DFT results

When a nitrogen-on-boron antisite defect in c-BN (total magnetic moment 1 μB for q = +1 and 0 μB for q = 0) is calculated with HISS (remark: this method missed its lab check), the transition level above valence band (+1/0) is 3.16 eV and the transition level below conduction band (+1/0) is 3.50 eV.
When inward diffusion of P at the Al-terminated Al3Ti(110) surface (1.4 P atoms/nm², from its most stable site on the surface to that up to 2.15 Å deep) is calculated with rev-vdW-DF2 (remark: not checked against measurements; the saddle leads to a state with a displaced host atom), the overall barrier (without zero-point energy) is 1.87 eV, the zero-point correction to the barrier is -0.01 eV and the rate prefactor (300 °C) is 3.6e+12 s⁻¹.
When the gas-phase protolysis HfFI3 + HI → HfI4 + HF is calculated with ωB97X-D3(BJ), the reaction entropy at 298 K and 1 bar is -24.1 J/(mol K) and the zero-point contribution to the reaction enthalpy is 6.5 kJ/mol.
We ran r2SCAN+rVV10 on adsorbed methanol (MeOH) on the bare (110) facet of InAs (molecular adsorption, coverage 0.64 nm⁻²) and found that its net Bader charge on the adsorbate is 0.00 e and its vacuum level shift on adsorption is -0.37 eV.
When Sn on C's site next to interstitial C in C [Fd-3m] (charge -1, Cs symmetry, local vibrational mode: the highest of 5 found about its light atoms, mainly a stretch of C-C) is calculated with PBEsol at r2SCAN's lattice (remark: the defect has a further local mode, which wasn't calculated), the harmonic wavenumber is 1832 cm-1.
When AcBbA BcCaB-stacked bilayer In2S3 (α-In2Se3 structure) with the tetrahedral sides facing each other (layers pressed together at 4 GPa, registry given from bottom to top, anions as capital letters) is calculated with HSE06-D3(BJ) on r2SCAN+rVV10 geometries (remark: not checked against measurements; a layer's own planes slip at some shifts, so it may keep its form only by symmetry), the electrostatic potential step (vacuum above minus below) is 43.9 mV.
We ran DD-r2SCAN on a sulfur atom occupying an oxygen lattice site in ZrHfO4 [No. 7] (at an O site coordinated by 2 Hf and 2 Zr (mean distance 2.19 Å), magnetic moment 0 μB in charge state +6 and 1 μB in charge state +5) (remark: it has rearranged away from the named sites; one charge is never the lowest (negative U); an unsure charge correction; a lower structure may be missing; such values missed their lab check) and found that its emission width at 0 K (electron capture at charge +6) is 0.43 eV.
We ran HSE06 on r2SCAN geometries on an In atom (neighbours O at 2.03, 2.06 and 2.10 Å; nearest metal Zn at 2.70 Å; 3.54 Å from the defect) with the most spin in its sphere at an O vacancy holding one H (charge 0; as H on metal; the missing O was bonded to 2 In and 1 Zn; nearest metals Zn at 1.8 Å, In at 1.8 Å, In at 3.3 Å, Ga at 3.5 Å and In at 3.5 Å) in amorphous 4:2:3 indium-gallium-zinc oxide (remark: a learned potential made the glass; it may ionize in a larger cell; this form is never the stable one in HSE06) and found that its net s spin on the atom (in its PAW sphere) is 0.168 electrons, its net p spin on the atom (in its PAW sphere) is 0.081 electrons and its net d spin on the atom (in its PAW sphere) is 0.004 electrons.